Q: What does r2SCAN meta-GGA give for orthorhombic In2Au2Ag (space group Pmmn, #59)?
A: The ΔH_f is -0.20 eV atom⁻¹.

Task: estimate the r2SCAN meta-GGA result for monoclinic ZnCa2P2 (space group P2_1/c, #14).
Answer: ΔH_f -1.13 eV atom⁻¹

When Mn2O3 (cubic, Ia-3) is measured, the formation enthalpy is -959 kJ/mol.
Task: estimate the r²SCAN+U result for rhombohedral Mn2O3 (space group R-3, #148).
Answer: ΔH_f -1.95 eV atom⁻¹

Task: estimate the r2SCAN meta-GGA result for orthorhombic Al6Cu5Zr3 (space group Pmmn, #59).
Answer: ΔH_f -0.42 eV atom⁻¹

Task: estimate the r2SCAN meta-GGA result for monoclinic PuCsF3 (space group C2/m, #12).
Answer: ΔH_f -3.31 eV atom⁻¹

Q: What does r²SCAN+rVV10 give for SnNb2Te4 (space group P21/c)?
A: The ΔH_f is -0.52 eV atom⁻¹.

Q: What does r2SCAN meta-GGA give for tetragonal Ru2BaAsP (space group I4mm, #107)?
A: The ΔH_f is -0.95 eV atom⁻¹.

Q: What does r²SCAN+rVV10 give for trigonal Al2InRbI8 (space group P-3, #147)?
A: The ΔH_f is -0.89 eV atom⁻¹.

Q: What does r²SCAN+rVV10 give for In11Se16 (space group P-4m2)?
A: The ΔH_f is -0.66 eV atom⁻¹.

Q: What does r2SCAN meta-GGA give for orthorhombic AlFe2YC (space group Cmcm, #63)?
A: The ΔH_f is -0.24 eV atom⁻¹.

Q: What does r²SCAN+rVV10 give for orthorhombic Sr6As3O (space group Cmc2_1, #36)?
A: The ΔH_f is -1.55 eV atom⁻¹.

Task: estimate the r²SCAN+rVV10 result for monoclinic TiU2K2Te6 (space group C2/m, #12).
Answer: ΔH_f -1.09 eV atom⁻¹

Task: estimate the r2SCAN meta-GGA result for rhombohedral Ru4Bi3YO14 (space group R-3m, #166).
Answer: ΔH_f -1.53 eV atom⁻¹

Task: estimate the r²SCAN+rVV10 result for trigonal AlIn2KCl6 (space group P-3m1, #164).
Answer: ΔH_f -1.59 eV atom⁻¹

Q: What does r2SCAN meta-GGA give for orthorhombic Ga3ZnY4 (space group Imm2, #44)?
A: The ΔH_f is -0.66 eV atom⁻¹.

Task: estimate the r2SCAN meta-GGA result for LaBi2O4F (space group P4/mmm).
Answer: ΔH_f -2.27 eV atom⁻¹

Task: estimate the r2SCAN meta-GGA result for orthorhombic Pt2Mg2Sc (space group Pmmn, #59).
Answer: ΔH_f -0.90 eV atom⁻¹

Q: What does r2SCAN meta-GGA give for orthorhombic Ga2RhSr (space group Pnma, #62)?
A: The ΔH_f is -0.65 eV atom⁻¹.

Task: estimate the r2SCAN meta-GGA result for tetragonal Ag2Sr2SeSF2 (space group P4mm, #99).
Answer: ΔH_f -2.27 eV atom⁻¹

Task: estimate the r2SCAN meta-GGA result for Ba3CuAu3 (space group Imm2).
Answer: ΔH_f -0.63 eV atom⁻¹

Task: estimate the r2SCAN meta-GGA result for Ni2RhCu (space group I4/mmm).
Answer: ΔH_f 0.04 eV atom⁻¹

Q: What does r²SCAN+U+rVV10 give for trigonal Mn3Rb6Cl14 (space group P3, #143)?
A: The ΔH_f is -1.83 eV atom⁻¹.

Task: estimate the r²SCAN+rVV10 result for IrSe2 (space group P-1).
Answer: ΔH_f -0.35 eV atom⁻¹

Task: estimate the r2SCAN meta-GGA result for orthorhombic RhCeSb (space group Pnma, #62).
Answer: ΔH_f -1.09 eV atom⁻¹